rhombohedral CoCu(112̄0) slab in R3̄m, film thickness 8.6 Å | DFT (PBEsol) | γ_surf 2.3 J m⁻²
tetragonal HfTaC₂(110) slab in P4/mmm, film thickness 9.0 Å | DFT (PBEsol) | γ_surf 1.8 J m⁻²
monoclinic Li₃Mg₂(001) slab in C2/m, film thickness 8.9 Å | MEAM (force field) | γ_surf 0.6 J m⁻²
Ca4CTeI2 in C2/m, (010) surface, 10.4 Å film | DFT (PBE) | γ_surf 0.4 J m⁻²
zinc-blende GaAs(110) slab, film thickness 8.2 Å | DFT (PBE) | γ_surf 0.6 J m⁻²; vs lab value: surface energy = 0.73 J/m² (single crystal, (110) face, indentation bend fracture)
hexagonal In₂Bi(112̄0) slab in P6̄m2, film thickness 13.6 Å | DFT (r2SCAN) (remark: doubtful: it includes the strain energy of another functional's geometry) | γ_surf 0.3 J m⁻²
tetragonal WPt₃(100) slab in I4/mmm, film thickness 5.9 Å | DFT (PBE) | γ_surf 2.4 J m⁻²
LiAlH4 in P-43m, (110) surface, 8.5 Å film | AM05 (remark: doubtful: it includes the strain energy of another functional's geometry) | γ_surf 0.2 J m⁻²
alpha-Co(101̄0) slab, film thickness 6.5 Å | EAM (force field) | γ_surf 2.4 J m⁻²; vs lab value: Co (β (HCP), P63/mmc): mean surface energy = 2.1 J/m²
rhombohedral V₂CO(112̄0) slab in R3̄m, film thickness 7.3 Å | DFT (PBEsol) | γ_surf 2.6 J m⁻²
trigonal ZrNbCN(112̄0) slab in P3m1, film thickness 4.7 Å | PET-OMAD-S (machine-learned potential) | γ_surf 3.0 J m⁻²
orthorhombic GaAl₂P₃(010) slab in Imm2, film thickness 5.8 Å | DFT (PBE) (remark: doubtful: it includes the strain energy of another functional's geometry) | γ_surf 1.0 J m⁻²
orthorhombic ordered Sn₀.₅Si₀.₅O₂(010) slab in Cmmm, film thickness 16.1 Å | rev-vdW-DF2 (remark: doubtful: it includes the strain energy of another functional's geometry) | γ_surf 1.5 J m⁻²
CuAu-type LiBi(110) slab, film thickness 4.7 Å | DFT (PBEsol) | γ_surf 0.5 J m⁻²
hexagonal Ni₃Sn(0001) slab, film thickness 6.3 Å | DFT-LDA | γ_surf 1.8 J m⁻²
monoclinic ordered CoGe₀.₅Si₀.₅(100) slab in P2₁, film thickness 13.6 Å | DFT (PBE) | γ_surf 1.4 J m⁻²
monoclinic Li₂Au₅(100) slab in C2/m, film thickness 4.7 Å | PET-OMAD-S (machine-learned potential) | γ_surf 0.9 J m⁻²
monoclinic Ag₃Zn(010) slab in C2/m, film thickness 5.7 Å | DFT-LDA | γ_surf 1.3 J m⁻²
cubic NiCu(110) slab in Pm3̄m, film thickness 7.9 Å | EAM (force field) | γ_surf 2.4 J m⁻²
ZrHfSe4 in I-4m2, (100) surface, 10.5 Å film | DFT (PBE) (remark: doubtful: it includes the strain energy of another functional's geometry) | γ_surf 0.2 J m⁻²
Co3Ge2 in P-6m2, (11-20) surface, 3.9 Å film | DFT (PBE) (remark: doubtful: it includes the strain energy of another functional's geometry) | γ_surf 1.4 J m⁻²
rhombohedral CoFe(112̄0) slab in R3̄m, film thickness 7.6 Å | EAM (force field) | γ_surf 2.0 J m⁻²
HfTiSi2 in P21/m, (110) surface, 12.0 Å film | DFT (PBE) | γ_surf 2.1 J m⁻²
rock-salt HfC(001) slab, film thickness 9.3 Å | DFT-LDA (remark: doubtful: it includes the strain energy of another functional's geometry) | γ_surf 2.2 J m⁻²; vs lab value: HfC (phase not stated): mean surface energy = 1.825 J/m² (1773 K, multiphase equilibrium)